Simulation summary

Nb2Si6V (C222)
functional: PET-OMat-S (machine-learned potential)
K0: 171 GPa

HfO6RuSr2 (I4/m)
functional: MACE-MPA-0 (machine-learned potential)
remark: doubtful: the cell and its end members may not have kept one structure
mixing enthalpy with respect to I4/mcm SrRuO3 and I4/mcm SrHfO3: 1.627 meV/atom

orthorhombic NiSi(100) surface (Pnma), film 12.8 angstroms in thickness
functional: DFT (PBE)
WF: 4.8 eV
lab value: NiSi (Pnma): work function 4.82 eV

Ga3Ge2 (R-3m)
functional: DFT (PBEsol)
D(E) averaged from about 0.4 eV below to about 0.4 eV above EF: 0.439 states/eV per atom

B3 OZn, neutral native O interstitial (O_{i}), periodic cell with 32 atoms
functional: HSE06@PBE
computed largest Eg near the Fermi energy: 2.274 eV
computed gap between the highest occupied and lowest unoccupied levels: 2.274 eV
lab value: undoped OZn (zinc blende, F-43m): band gap 3.27 eV

MnNaP (P4/nmm), neutral antisite Mn on the Na sublattice (MnNa), periodic cell with 24 atoms
functional: DFT (PBEsol)
average outward movement of the atoms coordinating the defect site: -0.063 Å
largest host-atom relaxation distance: 0.219 Å

TaW, film with its surfaces parallel to the (010) planes, roughly 9 Å in thickness, a {110} face of the cubic parent, outermost tantalum substituted with molybdenum
functional: DFT (PBEsol)
WF: 4.7 eV

Al2O5Zr (Cmcm)
functional: DFT (PBEsol)
computed band gap: 4.8 eV

O2Rb2Sn(100) surface (P212121), film 11.8 angstroms in thickness
functional: DFT (PBE)
surface energy σ: 0.1 J/m^2

CoNiPd, film with its surfaces parallel to the (11-20) planes, around 8 angstroms thick, outermost palladium swapped out for iron
functional: DFT (PBEsol)
magnetic moment per atom: 1.3 Bohr magnetons per atom

ZnCd3Te4 (P-43m), neutral Cd-on-Zn antisite, 32-atom cell, from the pure elements
functional: DFT-LDA
formation energy: 0.0 eV

Mo2S3Se (P21/m), freestanding sheet, 3L
functional: optB88-vdW
direction-averaged hole mass mh (harmonic mean): 0.928 m_0

Cd2SSe (P3m1), As substituting for S (site 2 of 2), 25% As
functional: DFT-LDA
computed gap between the highest occupied and lowest unoccupied levels: 0.000 eV

CsCl-type MnNi, neutral vacancy on the Mn sublattice (VMn), nickel-rich, 32 atoms/cell
functional: DFT (r2SCAN)
remark: doubtful: it includes the strain energy of another functional's geometry
formation energy: 1.5 eV

AlGaN2 (P3m1)
functional: PET-MAD-S 1.6 (machine-learned potential)
V/N: 11 Å³/atom

Fe9GdY2 (R3m)
functional: LAK
remark: doubtful: it includes the strain energy of another functional's geometry
formation enthalpy: 0.2 eV atom⁻¹

Hf2Si8TiZr (Pm), As substituting for Si (AsSi) (site 6 of 8), 1/16 substitution
functional: DFT-LDA
D(E) averaged from about 0.4 eV below to about 0.4 eV above EF: 0.303 states/eV per atom

Al3As3GaSb (Pm)
functional: DFT (r2SCAN)
mixing enthalpy with respect to Pmm2 Al4As3Sb and Pmm2 Ga4As3Sb: 2.480 meV/atom

In4TeSeS2 (Cm), sheet, 1 layer
functional: r²SCAN+D3(BJ)
remark: doubtful
conduction band minimum below the vacuum level: 4.0 eV

3R-NbS2
functional: DFT (PBE)
D(E) averaged from about 0.2 eV below to about 0.2 eV above EF: 0.860 states/eV per atom
average Fermi velocity: 2.494 10⁵ m/s

GeO4Si (C2)
functional: DFT (PBE)
computed band gap: 3.9 eV

AuLa2Pt3Si3Sn (P1)
functional: DFT (PBEsol)
D(E) averaged from about 0.4 eV below to about 0.4 eV above EF: 0.431 states/eV per atom
mixing enthalpy with respect to C2 La2Pt3AuSi4 and C2 La2Pt3AuSn4: 30.91 meV/atom

AlGaInO6Sc (Cm)
functional: mBJ
average electron effective mass: 0.45 m_0

ZrTiS2 (P4mm)
functional: DFT (PBEsol)
ΘD (elastic): 433.1 K

AlAu (P21/m)
functional: DFT (PBE)
D(E) averaged from about 0.2 eV below to about 0.2 eV above EF: 0.237 states/eV per atom

AuCuSn8 (C222)
functional: MACE-MPA-0 (machine-learned potential)
remark: without LO-TO splitting
ω_max(Γ): 130 cm^-1

Cd2GeSiO6 (R3), Bi substituting for Si, 1 in 4
functional: DFT (r2SCAN)
M_tot per cell: 0.926 Bohr magnetons
maximum local spin moment: 0.136 Bohr magnetons

O4PSc(100) surface (I-4), film 5.7 angstroms in thickness
functional: DFT (PBE)
IP: 7.7 eV

Mo4SSe3Te4 (P3m1), Sb substituting for Te (SbTe) (site 4 of 4), 1/12 substitution
functional: rVV10
substitutional energy: 1.0 eV

diamond cubic Si (Fd-3m), N substituting for Si, 1 in 54
functional: SevenNet-l3i5 (machine-learned potential)
substitutional energy: 1.5 eV

CdCl2-type Cl2Co (R-3m), freestanding sheet, 2L
functional: hybrid DFT (HSE06)
remark: doubtful: the differences between the cells may be largely numerical noise or rounding
IP: 8.0 eV

Ca4OSe3 (Pm-3m)
functional: MACE-MPA-0 (machine-learned potential)
ΘD (elastic): 357.5 K